Computed values

| formula | system | theory | remark | quadrupole coupling C_Q of ⁷¹Ga [MHz] |
|---|---|---|---|---|
| InGaZnO4 (amorphous, low density, 5.53 g/cm³) | Ga atom (bonded to 4 O at 1.84 to 1.87 Å), undefected host, quenched structure no. 5 | LAK on r2SCAN geometries | such values missed their lab check; a learned potential made the glass; the sign means little, as η is near 1 | 12.7 |